Simulation summary

According to DD-RSH-CAM, La at a substitutional site in C in Fd-3m has a distance from the La atom to its nearest neighbour, C (charge -1) of 2.03 Å and a displacement of the La atom from the lattice site (charge -1) of 0.05 Å. At the optB88-vdW//PBE0-D3(BJ) level, the gas-phase reaction Nb((CH3)3CN)(N(CH3)2)3 → Nb(CH3C(CH3)N)(N(CH3)2)3 + CH3 (remark: not checked against measurements) shows a reaction enthalpy at 298 K of 262.9 kJ/mol. According to B2GP-PLYP-D3(BJ)//ωB97X-D3(BJ), the gas-phase EI fragmentation pathway GeH3(OH) + e⁻ → [GeH3]⁺ + OH + 2e⁻ (remark: not checked against measurements) has a thermochemical threshold energy at 0 K of 12.14 eV. At the r2SCAN+rVV10//rev-vdW-DF2 level, the reaction Ti(CH3)Cl2* → Ti(CH3)Cl* + Cl* on Al-terminated Al3Ti(110) (remark: the same calculation in rev-vdW-DF2 missed its lab check; may include the slab's own magnetism; no saddle was found on the path; the top lies below the separated reactants or products) shows an energy of the proposed path's top above the adsorbed reactant of 0.41 eV. According to a collision-limit estimate on ωB97M(2)//PBE0-D3(BJ), the gas-phase reaction Pt(PMe3)2 → Pt(PMe3) + PMe3 (remark: not checked against measurements) has a log10 of an upper bound on the high-pressure rate constant in s⁻¹ (200 °C) of -6.2, a log10 of an upper bound on the high-pressure rate constant in s⁻¹ (300 °C) of -1.9 and a log10 of an upper bound on the high-pressure rate constant in s⁻¹ (400 °C) of 1.2. At the harmonic transition-state theory on r2SCAN+rVV10//rev-vdW-DF2 level, the reaction CH3CH2CH2* → CH3CH2CH* + H* on Si-terminated tetragonal MoSi2(112) (remark: the same calculation in rev-vdW-DF2 missed its lab check on barriers; the barrier may be too low, as DFT didn't follow the whole path) shows a log10 of the forward rate constant in s⁻¹ (200 °C) of -1.5, a log10 of the forward rate constant in s⁻¹ (300 °C) of 1.0, a log10 of the forward rate constant in s⁻¹ (400 °C) of 2.8 and a log10 of the backward rate constant in s⁻¹ (300 °C, per site at unit coverages) of 3.7. According to r2SCAN-D4//ωB97X-D3(BJ), the gas-phase dissociative ionization e⁻ + HiPr-fmd → (CH3)2CHNCHNH⁺ (rearranged) + iPr + 2 e⁻ (parent molecule: N,N'-diisopropylformamidine) has a thermochemical threshold energy at 0 K of 9.01 eV. At the RPBE//rev-vdW-DF2 level, SiH2 adsorbed on Si/Ti-terminated C54-TiSi2(131) (axes a < b < c) (remark: the same calculation in rev-vdW-DF2 missed its lab check) shows a formation energy (against SiH4(g) and H2(g)) of -0.84 eV. According to LDA on r2SCAN+rVV10 geometries, a 180° domain wall on (11-20) in wurtzite-type AlN containing an Al vacancy (one defect of charge -3 per 107 Å² of armchair inversion boundary) (remark: not checked against measurements; uncorrected for its images' field, which can attract the wall) has a binding energy to the wall (positive if they attract) of 0.442 eV and a size of its energy difference between the two domains of 0.000 eV. According to scalar-relativistic r2SCAN, an isolated neutral Li–Tc atom pair (lowest-lying state found, unrestricted orbitals) (remark: spin-contaminated, so the true ground state's may differ) has a net number of unpaired spins (1.3 Å apart) of 2. According to r2SCAN with semicore states, an O atom (bonded to 2 In and 1 Zn at 1.96 to 2.07 Å) in amorphous InGaZnO4 of low density (5.53 g/cm³) (defect-free, quenched sample 8) (remark: such values missed their lab check; a learned potential made the glass) has a quadrupole coupling C_Q of ¹⁷O of 5.05 MHz. At the r2SCAN+rVV10 level, Ta_6/ML-MoS2 (ML = monolayer) (remark: this method missed its lab check; reactions weren't searched for, so a lower one may exist) shows an energy of a form that breaks surface bonds, relative to the lowest intact form of -2.04 eV. According to ωB97X-D3(BJ), the SiBr4 + SiH2Cl2 → SiBr3Cl + SiH2BrCl ligand-exchange transition state in the gas phase (reaction path with 2S+1 = 1) has a Si-Br distance (breaking bond) of 2.32 Å, a Si-Br Mayer bond order (breaking bond) of 0.88, a Si-Cl distance (breaking bond) of 2.32 Å, a Si-Cl Mayer bond order (breaking bond) of 0.69, a Si-Cl distance (forming bond) of 2.60 Å and a Si-Cl Mayer bond order (forming bond) of 0.44. At the scalar-relativistic r2SCAN level, an isolated neutral Ge–Kr atom pair (lowest state found, positive when the dipole vector (− to +) points toward Kr) shows a dipole moment (2 Å apart) of 3.69 D, a dipole moment (2.2 Å apart) of 3.09 D, a dipole moment (2.4 Å apart) of 2.51 D, a dipole moment (2.6 Å apart) of 1.98 D and a dipole moment (2.8 Å apart) of 1.51 D. According to r2SCAN-D4/SMD//B3LYP-D4, the aqueous reaction HOOCCOOH + Sn(OH)3(OIn(OH)2(H2O)) → Sn(OH)3(OC(O)(C(O)(OH))) + In(OH)3(H2O) (undissociated solutes at 1 mol L⁻¹ in pure water, no explicit solvent molecules) (remark: checked against only a few measurements) has a Gibbs energy of reaction at 25 °C of -2.7 kJ/mol. At the ωB97M-V//PBE0-D3(BJ) level, the gas-phase reaction Rh(hfac)(CO)2 → Rh(CO)2 + hfac (hfac: hexafluoroacetylacetonato) (remark: not checked against measurements) shows a bond dissociation enthalpy at 298 K of 427.4 kJ/mol, a Gibbs energy of reaction at 298 K and 1 bar of 358 kJ/mol, a Gibbs energy of reaction at 500 K and 1 bar of 310 kJ/mol and a Gibbs energy of reaction at 700 K and 1 bar of 261 kJ/mol. According to LAK + Boltzmann transport with a constant mean free path, LaIrIn2 in Cmcm (at the r2SCAN equilibrium geometry, lattice constants ordered a < c < b) (remark: not checked against measurements) has a transverse orbital magnetoresistance Δρ/ρ (averaged over three axes, with field times mean free path at 100 T nm) of 1.5 %, a transverse orbital magnetoresistance Δρ/ρ (averaged over three axes, with field times mean free path at 1000 T nm) of 40 %, a longitudinal orbital magnetoresistance Δρ/ρ (averaged over three axes, with field times mean free path at 100 T nm) of 0.57 % and a longitudinal orbital magnetoresistance Δρ/ρ (averaged over three axes, with field times mean free path at 1000 T nm) of 16 %. At the HSE06 + Boltzmann transport with a constant relaxation time level, Pt2B in P63/mmc (at the r2SCAN equilibrium geometry) (remark: the same calculation in r2SCAN missed its lab check on Hall coefficients for a constant mean free path; the lattice has imaginary phonons at 295 K in one or more functionals) shows an ordinary weak-field Hall coefficient at 295 K (negative if electron-like) (field along a) of 0.235 ×10⁻¹⁰ m³/C, an ordinary weak-field Hall coefficient at 295 K (negative if electron-like) (field along c) of 1.60 ×10⁻¹⁰ m³/C and an ordinary weak-field Hall coefficient at 295 K (negative if electron-like) (averaged over directions) of 0.689 ×10⁻¹⁰ m³/C. According to r2SCAN-D4/SMD//B3LYP-D4, the Si–H bond-breaking reaction of the model silicon cluster SiH(SiH3)2-H with water in the aqueous phase (associative mechanism, in pure water, 4 extra water molecules treated explicitly) (remark: this method missed its lab check) has a Gibbs energy barrier at 25 °C (largest rise from the reactants or any minimum reached first) of 105.2 kJ/mol and a log10 of the Eyring rate per bond in s⁻¹ (25 °C, in pure water) of -5.6. According to ωB97M-V/SMD//B3LYP-D4 with 12 explicit outer waters, aqueous [ReO3F(OH)]⁻ (trigonal bipyramidal, singlet) has a total intrinsic atomic orbital charge on the outer waters of -0.14 e. According to rev-vdW-DF2, the PtSi(011) surface reaction cyclo[CH2CHCHCHCHCHCHCH]* → cyclo[CCH2CHCHCHCHCHCH]* + H* (silicon termination, unit cell with b < a < c) has a C-H distance in the transition state (breaking bond) of 1.50 Å, a magnitude of the transition state's imaginary frequency (rigid slab) of 805 cm-1, a net Bader charge on the adsorbate in the transition state of -1.04 e and a zero-point correction to the forward barrier of -0.18 eV. At the ωB97M-V//ωB97X-D3(BJ) level, the gas-phase dissociative electron attachment e⁻ + ZrCl2(OiPr) → ZrCl2⁻ + OiPr (remark: not checked against measurements) shows a thermochemical threshold energy at 0 K of 3.78 eV. According to ωB97M-V//r2SCAN+rVV10, the etch step Cl2(g) → Cl (on 1 O and 1 Zr) + Cl (on 2 Zr) (Cl2 breaking its Cl-Cl bond) on bare m-ZrO2(-111) surface (A = 1.33 nm² per surface cell) (remark: not checked against measurements) has an adsorption energy before reaction (negative if bound) of -0.48 eV and a reaction energy (from the separated reactants to the product) of -1.54 eV. According to ωB97M(2)//PBE0-D3(BJ), the gas-phase reaction Nb(NtBu)(OtBu)3 → Nb(NtBu)(OH)(OtBu)2 + Me2C=CH2 (remark: not checked against measurements) has a reaction enthalpy at 298 K of 82.4 kJ/mol.